Calculated properties

the aqueous cleavage of the Si-O bond of Si(OH)3-OAs(OH)2 (a cluster model of arsenic-doped oxide) by H2F3⁻, 3 further explicit waters, etchant at 1 mol/L, associative path by r2SCAN-D4/SMD//B3LYP-D4 (remark: this method missed its lab check; the change with temperature is unreliable) → log10 of the Eyring rate constant per bond (s⁻¹) at 80 °C and 1 M etchant 5.1
the aqueous cleavage of the Si-N bond of SiF3-NHSiF3 (a cluster model of silicon nitride) by F⁻, 3 further explicit waters, etchant at 1 mol/L, associative path by PBE0-D3(BJ)/SMD//B3LYP-D4 (remark: this method missed its lab check; the change with temperature is unreliable; ωB97M-V's Si-N barriers are far below those from measured etch rates) → log10 of the Eyring rate constant per bond (s⁻¹) at 80 °C and 1 M etchant 4.6
aqueous Si-Cl bond breaking on post-halogen-etch Si (Si(SiH$_3$)$_3$-Cl cluster) with HF as the attacking species, 1 M etchant, no further explicit water, direct path not via an adduct by PBE0-D3(BJ)/SMD//B3LYP-D4 (remark: this method missed its lab check; the change with temperature is unreliable) → log10 of the Eyring rate constant per bond (s⁻¹) at 80 °C and 1 M etchant -11.1
aqueous oxidation of the Si-As bond of SiH2(OH)-AsH2 (a cluster model of arsenic-doped silicon) by ClO⁻, 3 additional explicit water molecules, 1 M etchant, single-step oxidation by DLPNO-CCSD(T)/CBS//B3LYP-D4 plus ωB97M-V/SMD solvation (remark: this method missed its lab check; the change with temperature is unreliable; only the oxidant's O transfer was searched, and its Cl transfer may be much faster) → log10 of the Eyring rate constant per bond (s⁻¹) at 80 °C and 1 M etchant 5.4
reaction of the HF$_2$⁻ anion with SiF$_3$–OSiH$_3$ (model compound for SiO$_2$) that cleaves the Si–O linkage in water, associative pathway, 4 additional explicit waters, etchant concentration 1 mol/L by r2SCAN-D4/SMD//B3LYP-D4 (remark: this method missed its lab check; the change with temperature is unreliable) → log10 of the Eyring rate constant per bond (s⁻¹) at 80 °C and 1 M etchant 8.0
the aqueous cleavage of the Si-Ge bond of Si(GeH3)(OH)2-GeH3 (a cluster model of SiGe) by HF with HCl, 3 further explicit waters, etchant at 1 mol/L, its parts already together, associative path by LC-ωPBE-D3(BJ)/SMD//B3LYP-D4 (remark: this method missed its lab check; the change with temperature is unreliable; ωB97M-V's barriers for Ge and SiGe are far above those from measured etch rates) → log10 of the per-bond transition state theory rate in s⁻¹ at 80 °C with 1 M preformed etchant complex -3.2
the aqueous cleavage of the Si-O bond of Si(OSi(OH)3)(OH)2-OSi(OH)3 (a cluster model of SiO2) by water (helped by H3PO4), 3 further explicit waters, etchant at 1 mol/L, associative path by r2SCAN-D4/SMD//B3LYP-D4 (remark: this method missed its lab check; the change with temperature is unreliable) → log10 of the Eyring rate constant per bond (s⁻¹) at 80 °C and 1 M etchant 2.0, log10 of the Eyring rate constant per bond (s⁻¹) at 160 °C and 1 M etchant 1.5
aqueous reaction Ti(OH)$_3$-OSi(OH)$_3$ + HCl (Ti–O cleavage, Ti silicate cluster model), 3 additional explicit water molecules, 1 M preassociated etchant, incoming ligand binds to the metal first by LC-ωPBE-D3(BJ)/SMD//B3LYP-D4 (remark: this method missed its lab check; the change with temperature is unreliable; the metal has fewer neighbors than in many solids, so may react far more easily than its film; the metal may hold too few waters; ωB97M-V's barriers on metals are below measured ones; forms with a further bridge, which can be much lower, were left out) → log10 of the per-bond transition state theory rate in s⁻¹ at 80 °C with 1 M preformed etchant complex 8.2
reaction of the OH⁻ anion with SiF$_3$–NHBH$_2$ (model compound for SiBN) that cleaves the Si–N linkage in water, associative pathway, 3 additional explicit waters, etchant concentration 1 mol/L by DLPNO-CCSD(T)/CBS//B3LYP-D4 plus ωB97M-V/SMD solvation (remark: this method missed its lab check; the change with temperature is unreliable; ωB97M-V's Si-N barriers are far below those from measured etch rates) → log10 of the Eyring rate constant per bond (s⁻¹) at 80 °C and 1 M etchant -2.2
Si-N cleavage reaction in silicon nitride wet etching by aqueous OH⁻ (model cluster SiF$_3$-NHSiH$_3$), associative pathway, 2 additional explicit waters, etchant concentration 1 mol/L by r2SCAN-D4/SMD//B3LYP-D4 (remark: this method missed its lab check; the change with temperature is unreliable; ωB97M-V's Si-N barriers are far below those from measured etch rates) → log10 of the Eyring rate constant per bond (s⁻¹) at 80 °C and 1 M etchant 5.5
B-N bond hydrolysis (aq) of the BN cluster model B(NH$_2$)(OH)-NHB(NH$_2$)$_2$, +3 explicit H2O, pure H2O, associative by PBE0-D3(BJ)/SMD//B3LYP-D4 (remark: this method missed its lab check; the change with temperature is unreliable) → log10 of the pseudo-first-order Eyring rate constant per bond in s⁻¹ at 80 °C in pure water 0.6, log10 of the pseudo-first-order Eyring rate constant per bond in s⁻¹ at 160 °C in pure water 1.0
HF$_2$⁻ attack on cluster-modeled low-k organosilicate (Si(OH)$_3$-CH$_3$) in water with Si-C bond rupture, no further explicit waters, etchant at 1 mol/L, associative path by LC-ωPBE-D3(BJ)/SMD//B3LYP-D4 (remark: this method missed its lab check; the change with temperature is unreliable; B3LYP-D4 and ωB97M-V disagree, so the saddle may be misplaced; with so few waters the barrier may be far off) → log10 of the Eyring rate constant per bond (s⁻¹) at 80 °C and 1 M etchant -10.4
B-N bond hydrolysis (aq) of the BN cluster model B(OH)$_2$-NHBH$_2$, +3 explicit H2O, pure H2O, associative by LC-ωPBE-D3(BJ)/SMD//B3LYP-D4 (remark: this method missed its lab check; the change with temperature is unreliable; a lower path may exist) → log10 of the pseudo-first-order Eyring rate constant per bond in s⁻¹ at 80 °C in pure water -2.2, log10 of the pseudo-first-order Eyring rate constant per bond in s⁻¹ at 160 °C in pure water -0.9
aqueous oxidation of the Si-Si bond of SiF-Si at a corner of a ten-atom cage cut from silicon and capped with H, as on a (111) face (a cluster model of silicon) by H2SO5, 1 mol dm⁻³ preassociated etchant, 3 further water molecules treated explicitly, oxidation in one elementary step by ωB97M-V/C-PCM//B3LYP-D4 (remark: this method missed its lab check; the change with temperature is unreliable) → log10 of the per-bond transition state theory rate in s⁻¹ at 80 °C with 1 M preformed etchant complex -9.6, log10 of the per-bond transition state theory rate in s⁻¹ at 130 °C with 1 M preformed etchant complex -8.1
the aqueous cleavage of the Si-O bond of SiF-O at a corner of the cube Si8O12, whose other corners bear H (a cluster model of SiO2) by OH⁻, 3 further explicit waters, etchant at 1 mol/L, associative path by PBE0-D3(BJ)/SMD//B3LYP-D4 (remark: this method missed its lab check; the change with temperature is unreliable) → log10 of the Eyring rate constant per bond (s⁻¹) at 80 °C and 1 M etchant 2.4
the aqueous cleavage of the Si-O bond of Si(OH)F2-OSiH3 (a cluster model of SiO2) by water, 1 further explicit water, in pure water, associative path by ωB97M-V/C-PCM//B3LYP-D4 (remark: this method missed its lab check; the change with temperature is unreliable) → log10 of the pseudo-first-order Eyring rate constant per bond in s⁻¹ at 80 °C in pure water -0.1, log10 of the pseudo-first-order Eyring rate constant per bond in s⁻¹ at 160 °C in pure water 0.9
NH$_3$-mediated aqueous hydrolysis of the Si-O linkage of the cluster Si(OH)$_3$-OPO(OH)$_2$ (phosphosilicate glass model), associative pathway, 3 additional explicit waters, etchant concentration 1 mol/L by PBE0-D3(BJ)/SMD//B3LYP-D4 (remark: this method missed its lab check; the change with temperature is unreliable) → log10 of the Eyring rate constant per bond (s⁻¹) at 80 °C and 1 M etchant 5.1
aqueous etch step in which HF$_2$⁻ breaks the Si-O bond of the Ti-silicate cluster SiF$_3$-OTi(OH)$_3$, associative pathway, 3 additional explicit waters, etchant concentration 1 mol/L by r2SCAN-D4/SMD//B3LYP-D4 (remark: this method missed its lab check; the change with temperature is unreliable; the metal has fewer neighbors than in many solids, so may react far more easily than its film; the metal may hold too few waters; forms with a further bridge, which can be much lower, were left out) → log10 of the Eyring rate constant per bond (s⁻¹) at 80 °C and 1 M etchant 5.4
aqueous cleavage of the Si-O bond of Si(OH)F2-OH by two HF, microsolvated by 3 additional H2O, c(preassociated etchant) = 1 mol/L, associative path by LC-ωPBE-D3(BJ)/SMD//B3LYP-D4 (remark: this method missed its lab check; the change with temperature is unreliable) → log10 of the per-bond transition state theory rate in s⁻¹ at 80 °C with 1 M preformed etchant complex 4.7
aqueous-phase scission of the Si-N linkage of the cluster Si(OH)$_3$-N(SiH$_3$)$_2$ (model for Si3N4) by H$_2$O$_2$, keeping the O-O bond of H$_2$O$_2$ unbroken, associative pathway, 3 additional explicit waters, etchant concentration 1 mol/L by PBE0-D3(BJ)/SMD//B3LYP-D4 (remark: this method missed its lab check; the change with temperature is unreliable; ωB97M-V's Si-N barriers are far below those from measured etch rates) → log10 of the Eyring rate constant per bond (s⁻¹) at 80 °C and 1 M etchant -3.4
Si-N hydrolysis at Si(NH$_2$)$_2$-NH in the silicon nitride model ring Si(NH$_2$)$_2$NH(SiH$_2$NH)$_3$ (aq), +3 explicit H2O, pure H2O, associative by r2SCAN-D4/SMD//B3LYP-D4 (remark: this method missed its lab check; the change with temperature is unreliable; ωB97M-V's Si-N barriers are far below those from measured etch rates) → log10 of the pseudo-first-order Eyring rate constant per bond in s⁻¹ at 80 °C in pure water 0.5, log10 of the pseudo-first-order Eyring rate constant per bond in s⁻¹ at 160 °C in pure water 1.1
aqueous cleavage of the Si-Cl bond of Si(OSiH3)3-Cl (a cluster model of SiO2 with leftover Cl) by F⁻, associative pathway, 3 additional explicit waters, etchant concentration 1 mol/L by ωB97M-V/C-PCM//B3LYP-D4 (remark: this method missed its lab check; the change with temperature is unreliable) → log10 of the Eyring rate constant per bond (s⁻¹) at 80 °C and 1 M etchant 5.9
the aqueous oxidation of the Si-Si bond of Si(OH)3-Si(OH)3 (a cluster model of silicon) by H2O2, 3 further explicit waters, etchant at 1 mol/L, multistep oxidation by PBE0-D3(BJ)/SMD//B3LYP-D4 (remark: this method missed its lab check; the change with temperature is unreliable) → log10 of the Eyring rate constant per bond (s⁻¹) at 80 °C and 1 M etchant 0.2
reaction of the HF$_2$⁻ anion with Ge(OH)$_3$–OGe(OH)$_3$ (model compound for GeO$_2$) that cleaves the Ge–O linkage in water, associative pathway, 4 additional explicit waters, etchant concentration 1 mol/L by PBE0-D3(BJ)/SMD//B3LYP-D4 (remark: this method missed its lab check; the change with temperature is unreliable) → log10 of the Eyring rate constant per bond (s⁻¹) at 80 °C and 1 M etchant 8.0
aqueous cleavage of the Si-O bond of Si(OH)2-O in the ring Si(OH)2O(SiH2O)2 (a cluster model of strained SiO2) by OH⁻ with N(CH3)4⁺, microsolvated by 3 additional H2O, c(preassociated etchant) = 1 mol/L, associative path by r2SCAN-D4/SMD//B3LYP-D4 (remark: this method missed its lab check; the change with temperature is unreliable) → log10 of the per-bond transition state theory rate in s⁻¹ at 80 °C with 1 M preformed etchant complex 4.7
solution-phase Si-Si bond oxidation of SiH$_2$F-SiH$_3$ (Si cluster model, oxidizer: H$_2$SO$_5$, solvent: water), +3 explicit H2O, [preassociated etchant] = 1 M, stepwise oxidation by PBE0-D3(BJ)/SMD//B3LYP-D4 (remark: this method missed its lab check; the change with temperature is unreliable) → log10 of the per-bond transition state theory rate in s⁻¹ at 80 °C with 1 M preformed etchant complex -0.6, log10 of the per-bond transition state theory rate in s⁻¹ at 130 °C with 1 M preformed etchant complex 0.0
In-O bond breaking by H2O in the water-solvated InCl$_2$(H$_2$O)-OIn(OH)$_2$(H$_2$O) cluster model of In$_2$O$_3$, hydrolysis in pure H₂O, 3 explicit waters in addition to the reactants by LC-ωPBE-D3(BJ)/SMD//B3LYP-D4 (remark: this method missed its lab check; the change with temperature is unreliable; the metal has fewer neighbors than in many solids, so may react far more easily than its film; the metal may hold too few waters; ωB97M-V's barriers on metals are below measured ones; forms with a further bridge, which can be much lower, were left out) → log10 of the pseudo-first-order Eyring rate constant per bond in s⁻¹ at 80 °C in pure water 7.2, log10 of the pseudo-first-order Eyring rate constant per bond in s⁻¹ at 160 °C in pure water 8.4
aqueous-phase scission of the Si-C linkage by H$_3$PO$_4$ in the Si(OH)F$_2$-CH$_3$ cluster representing a low-κ SiCOH dielectric, associative pathway, 3 additional explicit waters, etchant concentration 1 mol/L by ωB97M-V/C-PCM//B3LYP-D4 (remark: this method missed its lab check; the change with temperature is unreliable) → log10 of the Eyring rate constant per bond (s⁻¹) at 80 °C and 1 M etchant -14.0, log10 of the Eyring rate constant per bond (s⁻¹) at 160 °C and 1 M etchant -11.1
aqueous Zr-O scission with HF as the etching species (Zr(OH)$_3$-OZr(OH)$_3$ cluster for ZrO$_2$), without additional explicit water molecules, etchant 1 mol L⁻¹, route in which the metal binds the incoming group first by LC-ωPBE-D3(BJ)/SMD//B3LYP-D4 (remark: this method missed its lab check; the change with temperature is unreliable; the metal has fewer neighbors than in many solids, so may react far more easily than its film; the metal may hold too few waters; ωB97M-V's barriers on metals are below measured ones; forms with a further bridge, which can be much lower, were left out) → log10 of the Eyring rate constant per bond (s⁻¹) at 80 °C and 1 M etchant 3.8
the aqueous oxidation of the Si-Si bond of Si(OH)-Si at a corner of a ten-atom cage cut from silicon and capped with H, as on a (111) face (a cluster model of silicon) by H2SO5, 3 further explicit waters, etchant at 1 mol/L, its parts already together, multistep oxidation by r2SCAN-D4/SMD//B3LYP-D4 (remark: this method missed its lab check; the change with temperature is unreliable) → log10 of the per-bond transition state theory rate in s⁻¹ at 80 °C with 1 M preformed etchant complex 0.6, log10 of the per-bond transition state theory rate in s⁻¹ at 130 °C with 1 M preformed etchant complex 0.9
wet-etch step in which HF$_2$⁻, with NH$_4$⁺ present, breaks the Si-Si bond of SiF-Si at a corner of a ten-atom silicon cluster terminated by H (cluster model of the (111) Si face), in aqueous solution, microsolvated by 3 additional H2O, c(preassociated etchant) = 1 mol/L, associative path by r2SCAN-D4/SMD//B3LYP-D4 (remark: this method missed its lab check; the change with temperature is unreliable) → log10 of the per-bond transition state theory rate in s⁻¹ at 80 °C with 1 M preformed etchant complex -1.7
Si–O bond cleavage in the low-k organosilicate cluster model Si(CH$_3$)$_2$(OH)–OSiH$_3$ by HF$_2$⁻ with NH$_4$⁺ in aqueous solution, microsolvated by 3 additional H2O, c(preassociated etchant) = 1 mol/L, associative path by r2SCAN-D4/SMD//B3LYP-D4 (remark: this method missed its lab check; the change with temperature is unreliable) → log10 of the per-bond transition state theory rate in s⁻¹ at 80 °C with 1 M preformed etchant complex 0.9